Formula	Space group	Case	Functional	Remark	Result
Sr5Ga6O14	P2_1/c, #14	Al(i) center	a hydrogen-like model (on r2SCAN's band mass)	a hydrogen-like estimate	EC − ED 0.04 eV
Ag2CuAsO4	P1, #1	H(i) center	a hydrogen-like model (on r2SCAN's band mass)	a hydrogen-like estimate	EC − ED 0.11 eV; depth of the defect's deepest level from the nearer band edge 0.11 eV
orthorhombic barium indate	-	Sn(In) center	a hydrogen-like model (on r2SCAN's band mass)	a hydrogen-like estimate	EC − ED 0.02 eV; depth of the defect's deepest level from the nearer band edge 0.02 eV
orthorhombic silver indium sulfide	-	Sr(In) center	r2SCAN, against HSE06's band edges	-	EC − ED 1.20 eV; acceptor level above the VBM 0.41 eV; depth of the defect's deepest level from the nearer band edge 0.41 eV
wolframite-type GaTaO4	P2/c	interstitial Ag	r2SCAN, against HSE06's band edges	-	EC − ED 0.86 eV; depth of the defect's deepest level from the nearer band edge 2.28 eV
Sc3Al5O12	Ia-3d	O vacancy	r2SCAN, against HSE06's band edges	-	EC − ED 1.85 eV; depth of the defect's deepest level from the nearer band edge 1.85 eV
Cd4Te2SeS	I-42m, #121	Be(i) center	a hydrogen-like model (on r2SCAN+rVV10's band mass)	a hydrogen-like estimate	EC − ED 0.01 eV; depth of the defect's deepest level from the nearer band edge 0.06 eV
pyrochlore scandium disilicate	Fd-3m, #227	C(i) center	r2SCAN, against HSE06's band edges	-	EC − ED 2.60 eV; acceptor level above the VBM 3.60 eV; depth of the defect's deepest level from the nearer band edge 2.60 eV
scheelite-type scandium vanadate	I4_1/a, #88	Sr(Sc) center	r2SCAN, against HSE06's band edges	-	EC − ED 3.26 eV; acceptor level above the VBM 0.72 eV; depth of the defect's deepest level from the nearer band edge 0.72 eV
wurtzite-stannite Cu2HgSiS4	-	Fe(Cu) center	r2SCAN, against HSE06's band edges	-	EC − ED 0.36 eV; depth of the defect's deepest level from the nearer band edge 0.36 eV; defect emission peak energy 1.12 eV; defect capture barrier Eb (classical) 1.96 eV
MgZn7O8	P3m1, #156	Bi(Mg) center	a hydrogen-like model (on r2SCAN's band mass)	a hydrogen-like estimate	EC − ED 0.04 eV
Bi24V2O41	P222, #16	P(V) center	r2SCAN, against HSE06's band edges	-	EC − ED 2.26 eV; depth of the defect's deepest level from the nearer band edge 0.54 eV
As2Te2S	R-3m, #166	As(i) center	r2SCAN+rVV10, against HSE06's band edges	relaxed again to a volume 8% larger than its try's	EC − ED 0.32 eV; acceptor level above the VBM 0.69 eV; depth of the defect's deepest level from the nearer band edge 0.32 eV
C5H7ON3S·3H2O	P-1, #2	Ga(C) center	r2SCAN+rVV10, against HSE06's band edges	-	EC − ED 3.71 eV; acceptor level above the VBM 1.86 eV; depth of the defect's deepest level from the nearer band edge 1.86 eV; defect emission peak energy 1.60 eV; defect capture barrier Eb (classical) 0.85 eV
CdZn4Te4Se	Imm2	W on Cd's site	r2SCAN+rVV10, against HSE06's band edges	-	EC − ED 0.69 eV; depth of the defect's deepest level from the nearer band edge 0.69 eV
GeSi3	P-4m2, #115	F(i) center	r2SCAN, against HSE06's band edges	-	EC − ED 0.50 eV; acceptor level above the VBM 0.42 eV; depth of the defect's deepest level from the nearer band edge 0.42 eV